First-principles data

fluorinated monoclinic HfO2(001), with 7.6 bridging F per nm², then modified (added HF: 5.7 per nm²), recoil ejection of H2O from the surface, one run with H$_{2}$O recoiling as a unit at an initial 1.552 eV along the outward normal, bound to the surface by 1 O–Hf bond, its O starting 0.31 Å below the uppermost atom, 1.06 nm² supercell at 0 K / r2SCAN molecular dynamics (remark: may be off, as the trajectory didn't conserve energy well) / H$_{2}$O center-of-mass kinetic energy along the surface normal at 13.3 fs: 1.13 eV / H$_{2}$O center-of-mass kinetic energy along the surface normal at 29.8 fs: 0.69 eV / H$_{2}$O center-of-mass kinetic energy along the surface normal at 50.8 fs: 0.48 eV / H$_{2}$O center-of-mass kinetic energy along the surface normal at 73.3 fs: 0.36 eV / H$_{2}$O center-of-mass kinetic energy along the surface normal at 100.3 fs: 0.28 eV / H$_{2}$O center-of-mass kinetic energy along the surface normal at 130.3 fs: 0.24 eV